First-principles data

bare Pt(111) slab, HfCl4 adsorbed on a full inhibitor layer of ethanol (bound by EtOH → C2H5O* + ½ H2; 4.2 per nm²), less one molecule per cell,, 1.67 nm² cell
functional: r2SCAN+rVV10
shortest adsorbate–surface Cl–Pt distance (Cl of the adsorbate, Pt of the surface): 2.48 Å
d(Hf_mol···O_inh), shortest: 2.18 Å
precursor Hf height above the top non-hydrogen atom of the undisturbed layer: 1.0 Å
net molecular charge in the adsorbed state (Bader partitioning): 0.05 e